Formula & System & Theory & Remark & Result \\
\hline
orthorhombic (Pca2_1) Hf$_{0.5}$Zr$_{0.5}$O$_2$(111) ferroelectric capacitor with Ru(0001) electrodes at zero bias & 4 cation planes thick, ordered alloy, hcp Ru strained to fit the film, abrupt single-domain model, polarization counted from cubic fluorite, at the interface that the polarization points away from & r2SCAN+rVV10 & not checked against measurements & distance along the interface normal from the film's last cations to the 1st electrode layer 2.90 Å; buckling of the first electrode layer 0.15 Å; areal Bader charge density of the nearer half of the electrode 1.39 e/nm²; ⟨q$_{Bader}$⟩ of the film's outermost O atoms -1.24 e; height of the film's outermost O atom relative to its last cation plane 0.99 Å \\
orthorhombic (Pca2_1) Hf$_{0.5}$Zr$_{0.5}$O$_2$(001) ferroelectric capacitor with Mo(110) electrodes at zero bias & 8 cation planes thick, ordered alloy, bcc Mo strained to fit the film, abrupt single-domain model, polarization counted from cubic fluorite, with 1 O removed for each outermost cation at its top interface, polarized away from the top interface, at the interface that the polarization points away from & r2SCAN+rVV10 & not checked against measurements & distance along the interface normal from the film's last cations to the 1st electrode layer 2.60 Å; buckling of the first electrode layer 0.13 Å; areal Bader charge density of the nearer half of the electrode -3.62 e/nm² \\
shorted PbTiO$_3$-based FeCAP (P4mm phase, (001) orientation) with Pt(001) electrodes & 17 cation planes thick, ending in PbO, fcc Pt strained to fit the film, abrupt single-domain model, with Sr in place of all the outermost cations at its top interface, polarized toward the top interface, at the interface that the polarization points away from & r2SCAN+rVV10 & not checked against measurements & distance along the interface normal from the film's last cations to the 1st electrode layer 2.57 Å; buckling of the first electrode layer 0.32 Å; areal Bader charge density of the nearer half of the electrode 0.57 e/nm²; ⟨q$_{Bader}$⟩ of the film's outermost O atoms -1.10 e; height of the film's outermost O atom relative to its last cation plane 0.38 Å \\
tetragonal-phase (P4mm) BaTiO$_3$(001) with RuO$_2$-terminated SrRuO$_3$(001) top and bottom contacts shorted together & 17 cation planes thick, ending in BaO, cubic perovskite SrRuO3 strained to fit the film, abrupt single-domain model, at the interface that the polarization points toward & r2SCAN+rVV10 & not checked against measurements & distance along the interface normal from the film's last cations to the 1st electrode layer 1.98 Å; buckling of the first electrode layer 0.03 Å; areal Bader charge density of the nearer half of the electrode -1.78 e/nm²; ⟨q$_{Bader}$⟩ of the film's outermost O atoms -1.19 e; height of the film's outermost O atom relative to its last cation plane -0.10 Å \\
wurtzite-phase Al$_{0.67}$Sc$_{0.33}$N (0001) layer between two grounded Ti-terminated TiN (111) contacts & 8 cation planes thick, ordered alloy with zigzag chains of the rarer cation, rock-salt TiN strained to fit the film, abrupt single-domain model, with 2/3 N added for each outermost cation at its top interface, polarized away from the top interface, at the interface that the polarization points away from & r2SCAN+rVV10 & not checked against measurements; the electrode is strained by up to 5.6%; an electrode reconstructed & distance along the interface normal from the film's last cations to the 1st electrode layer 3.99 Å; buckling of the first electrode layer 2.69 Å; areal Bader charge density of the nearer half of the electrode 15.09 e/nm²; ⟨q$_{Bader}$⟩ of the film's outermost N atoms -1.89 e; height of the film's outermost N atom relative to its last cation plane 3.38 Å \\